DFT results

formula & space group & case & functional & remark & result \\
\hline
Zr3TaSe8 & - & neutral Zr vacancy (site 2 of 2) in a sheet, 36-atom cell & DFT-PBEsol & - & near-Fermi-level density of states (DOS, window half-width ≈ 0.4 eV) 0.314 states/eV per atom \\
Cr$_{3}$GaC & Cmcm & neutral Va$_\text{Ga}$, 30-atom cell & optPBE-vdW & doubtful: the cells may be in different spin or electronic states, so their differences needn't come from the stated change & near-Fermi-level density of states (DOS, window half-width ≈ 0.4 eV) 0.984 states/eV per atom \\
Pd$_{2}$B & Pnnm & C$_\text{B}$, 1 in 8 & DFT-PBEsol & - & near-Fermi-level density of states (DOS, window half-width ≈ 0.4 eV) 0.267 states/eV per atom \\
Zr$_{6}$AuSn$_{2}$ & P31m & - & SCAN+rVV10 & - & near-Fermi-level density of states (DOS, window half-width ≈ 0.4 eV) 0.941 states/eV per atom \\
Nb$_{3}$Ru$_{4}$Al & P4/mmm & - & DFT-r2SCAN & - & near-Fermi-level density of states (DOS, window half-width ≈ 0.4 eV) 0.654 states/eV per atom \\
VPt$_{3}$Te$_{8}$ & P-3m1 & neutral Va$_\text{Pt}$ (site 2 of 2), 36-atom cell & DFT (LDA) & - & near-Fermi-level density of states (DOS, window half-width ≈ 0.4 eV) 0.630 states/eV per atom; spin polarization near the Fermi level 34.81 %; total spin magnetic moment of the cell 4.622 μB; highest spin magnetic moment among all atomic sites 1.662 μB \\
Y$_{2}$Ir$_{4}$RhB$_{4}$ & Fmmm & - & TPSS & doubtful: the average over energy may be far from the value at the Fermi level itself, and can even change the other way & near-Fermi-level density of states (DOS, window half-width ≈ 0.4 eV) 0.273 states/eV per atom \\
TiClI$_{2}$ & Ama2 & Hf$_\text{Ti}$, 1 in 8 & rMS-RPBEl & doubtful: the cells may differ in a second way, such as a distortion that only some of them made, so their differences needn't come from the stated change & near-Fermi-level density of states (DOS, window half-width ≈ 0.4 eV) 0.401 states/eV per atom; spin polarization near the Fermi level 62.63 %; highest spin magnetic moment among all atomic sites 1.049 μB \\
Ni$_{2}$B & I4/mcm & - & DFT-HSE06 & - & near-Fermi-level density of states (DOS, window half-width ≈ 0.4 eV) 0.376 states/eV per atom \\
MnPd5As & P4/mmm & Si substituting for As, 1 in 4 & HISS & - & near-Fermi-level density of states (DOS, window half-width ≈ 0.4 eV) 0.227 states/eV per atom; spin polarization near the Fermi level 13.96 %; total spin magnetic moment of the cell 18.82 μB; highest spin magnetic moment among all atomic sites 4.609 μB \\
Sr$_{2}$Au$_{4}$Zn$_{3}$Ga & P-4m2 & neutral Zn$_\text{Au}$ (site 1 of 3), 30-atom cell & DFT-HSE06 & - & near-Fermi-level density of states (DOS, window half-width ≈ 0.4 eV) 0.360 states/eV per atom \\
Ba4LaSn3O12 & Im-3m & neutral Ar interstitial, 40-atom cell & HISS & - & near-Fermi-level density of states (DOS, window half-width ≈ 0.4 eV) 0.361 states/eV per atom \\
ordered Ta$_{2.5}$Nb$_{1.5}$CN & P3m1 & neutral Va$_\text{Nb}$ (site 2 of 3), 48-atom cell & DFT-HSE06 & - & near-Fermi-level density of states (DOS, window half-width ≈ 0.4 eV) 0.325 states/eV per atom \\
Mn$_{4}$Co$_{5}$Ni & P4/mmm & neutral Va$_\text{Ni}$, 40-atom cell & BEEF-vdW & - & near-Fermi-level density of states (DOS, window half-width ≈ 0.4 eV) 1.133 states/eV per atom; spin polarization near the Fermi level 14.65 %; total spin magnetic moment of the cell 75.63 μB; highest spin magnetic moment among all atomic sites 2.975 μB \\
Sc2TeSe & P63/mmc & S substituting for Te, 1 in 8 & DFT-PBEsol & - & near-Fermi-level density of states (DOS, window half-width ≈ 0.4 eV) 0.458 states/eV per atom \\
Y$_{2}$ScInO & P4/mmm & neutral Va$_\text{O}$, 30-atom cell & DFT (LDA) & - & near-Fermi-level density of states (DOS, window half-width ≈ 0.4 eV) 0.749 states/eV per atom \\
CrPd$_{14}$Ga & P4/mmm & neutral Va$_\text{Pd}$ (site 2 of 5), 32-atom cell & DFT-r2SCAN & - & near-Fermi-level density of states (DOS, window half-width ≈ 0.4 eV) 1.188 states/eV per atom; spin polarization near the Fermi level 22.12 %; highest spin magnetic moment among all atomic sites 3.458 μB \\
HfPt$_{3}$Se$_{6}$Te$_{2}$ & P3m1 & - & rVV10 & - & near-Fermi-level density of states (DOS, window half-width ≈ 0.4 eV) 0.327 states/eV per atom \\
NbCo$_{4}$Au & F-43m & neutral Nb$_\text{Au}$, 24-atom cell & DFT-r2SCAN & - & near-Fermi-level density of states (DOS, window half-width ≈ 0.4 eV) 0.916 states/eV per atom; spin polarization near the Fermi level -33.67 %; total spin magnetic moment of the cell 26.63 μB; highest spin magnetic moment among all atomic sites 1.834 μB \\
TaAu$_{5}$ & Amm2 & - & DFT (LDA) & - & near-Fermi-level density of states (DOS, window half-width ≈ 0.4 eV) 0.505 states/eV per atom \\
Pt$_{2}$AgSn$_{4}$ & R-3m & Sb$_\text{Sn}$ (4-fold site), 1 in 16 & DFT-HSE06 & - & near-Fermi-level density of states (DOS, window half-width ≈ 0.4 eV) 0.309 states/eV per atom \\
Ni$_{2}$Cu$_{4}$Al$_{9}$ & P-3m1 & - & AM05 & - & near-Fermi-level density of states (DOS, window half-width ≈ 0.4 eV) 0.227 states/eV per atom \\
NpOSe & P4/nmm & - & DFT-r2SCAN & doubtful & near-Fermi-level density of states (DOS, window half-width ≈ 0.4 eV) 0.778 states/eV per atom; spin polarization near the Fermi level 96.22 % \\
BaIrGe & P2$_{1}$3 & - & r2SCAN-L & - & near-Fermi-level density of states (DOS, window half-width ≈ 0.4 eV) 0.608 states/eV per atom \\
Nb3MoRu2 & P4/mmm & - & DFT-PBEsol & - & near-Fermi-level density of states (DOS, window half-width ≈ 0.4 eV) 0.854 states/eV per atom \\
ZrIr$_{2}$Ni & P4/mmm & Fe$_\text{Ni}$, 1 in 8 & DFT-r2SCAN & doubtful & near-Fermi-level density of states (DOS, window half-width ≈ 0.4 eV) 0.669 states/eV per atom; spin polarization near the Fermi level 0.81 %; total spin magnetic moment of the cell 0.463 μB; highest spin magnetic moment among all atomic sites 2.815 μB \\
MgLaRu & P31m & - & DFT-PBEsol & - & near-Fermi-level density of states (DOS, window half-width ≈ 0.4 eV) 0.581 states/eV per atom \\
Ti$_{3}$Pd$_{4}$ & R-3 & neutral Va$_\text{Ti}$, 28-atom cell & DFT-PBEsol & - & near-Fermi-level density of states (DOS, window half-width ≈ 0.4 eV) 1.077 states/eV per atom \\
La$_{2}$Rh$_{3}$CuGa$_{4}$ & P-4m2 & Pt$_\text{Rh}$ (4-fold site), 16.7% Pt & DFT-HSE06 & - & near-Fermi-level density of states (DOS, window half-width ≈ 0.4 eV) 0.581 states/eV per atom \\
ordered Ta$_{0.5}$Nb$_{0.5}$Ni$_{5}$ & P-1 & - & DFT-PBEsol & - & near-Fermi-level density of states (DOS, window half-width ≈ 0.4 eV) 0.939 states/eV per atom; ΔE$_{mix}$ vs. C2/m TaNi$_{5}$ and C2/m NbNi$_{5}$ -0.021 meV atom⁻¹ \\
ThRuSi$_{3}$ & I4mm & - & MS1 & - & near-Fermi-level density of states (DOS, window half-width ≈ 0.4 eV) 0.364 states/eV per atom \\
ordered CaMg$_{0.5}$Zn$_{1.5}$ & P6$_{3}$/mmc & - & HSEsol & - & near-Fermi-level density of states (DOS, window half-width ≈ 0.4 eV) 0.437 states/eV per atom \\